Calculated properties

When the reaction Si-O + HBr → Si-Br + H-O of one molecule with one Si-O bond in OSG network (SiCOH) of composition Si<sub>30</sub>C<sub>10</sub>O<sub>55</sub>H<sub>30</sub> with a third as many CH3 groups as silicon atoms (one representative site, d(Si–O) = 1.62 Å, ∠Si–O–Si = 137°, attacked Si bound to 4 O, leaving O to 2 Si) is calculated with r2SCAN+rVV10 (remark: the glass is a bond-switching model; the attacked bond doesn't fully break), the reaction-energy zero-point correction ΔZPE (free gas and pristine glass as reference) is 0.15 eV.
We ran HSE on a defect pair of a nitrogen vacancy and zirconium at the aluminum position (V<sub>N</sub>–Zr<sub>Al</sub>) in wurtzite AlN (space group P6<sub>3</sub>mc) (charge +1, spin 1/2, about Cs symmetry, nucleus: N with 4 Al at 1.88 to 1.89 Å, 3.7 Å from the atom with the most spin, mean of 2 alike) and found that its smallest-magnitude principal value of the ¹⁴N hyperfine tensor is 7.35 MHz, its nitrogen-14 hyperfine interaction tensor eigenvalue with the middle absolute value is 7.44 MHz, its largest-magnitude principal component of the nitrogen-14 hyperfine interaction is 11.7 MHz and its core spin-polarisation contribution to the ¹⁴N Fermi contact term is -1.21 MHz.
We ran r²SCAN on platinum at the aluminum position (Pt<sub>Al</sub>) in intermetallic Ni<sub>2</sub>Al<sub>3</sub> (space group P-3m1) (most favorable crystallographically distinct site) and found that its partial charge on platinum from Bader analysis is -1.75 e, its μ(Pt) is 0 μ_B, its V<sub>rel</sub> is 1.4 Å3, its minimum Pt-Ni distance is 2.54 Å and its minimum Pt-Al distance is 2.59 Å.
When Si-Ge bond breaking by HF<sub>2</sub>⁻(aq) in SiGe modeled as a Si(OH)<sub>2</sub>F-GeH<sub>3</sub> cluster (extra explicit waters: 3, etchant: 1 M, mechanism: associative) is calculated with LC-ωPBE-D3(BJ)/SMD//B3LYP-D4 (remark: this method missed its lab check), the Gibbs free energy of the product complex relative to the separated reactants at 25 °C is -95.6 kJ mol⁻¹.